Simulation summary

[DD-r2SCAN] hexagonal lanthanum(III) oxide (P-3m1), nitrogen replacing oxygen (N_O), N↑ − N↓ equivalent to 1 μB at q = +2 and 0 μB at q = +1 (remark: one charge is never the lowest (negative U); the host also self-traps holes; such values missed their lab check): classical (Franck-Condon) emission energy for radiative hole capture at charge +1 = 1.23 eV, vertical absorption energy for exciting a valence band electron to the defect at charge +2 = 3.84 eV
[rev-vdW-DF2] CH3CH2OH adsorbate on Ru(0001) predosed with 1.3 hfac per square nanometre, 1.59 nm² cell, hfac: hexafluoroacetylacetonate (remark: this method missed its lab check on clean surfaces): chemisorption or physisorption energy (negative if bound) = -1.34 eV
[HISS] an N vacancy near the interface of Si3N4 on Si(111), 2.4 Å into the amorphous Si3N4 from interface 1, at a site bonded to 3 Si, Fermi level at the VBM of Si, against N2 molecules (remark: one site in one model; the defect moves or rebonds away from this site; not checked against measurements): formation energy (q = -1) = 4.60 eV
[DFT (LDA)] superlattice of alternating (110) layers of perovskite SrTiO3 and SrZrO3, cation planes per layer: 1 and 3, stress: zero, space group: P21, axes: pseudocubic with a ≤ b (remark: not checked against measurements; omits the quantum motion that keeps real SrTiO3 non-polar): average polar displacement of Ti along a = 0.000 Å, average polar shift of Ti in the b direction = 0.000 Å, mean polar displacement Δ_Ti along c = 0.163 Å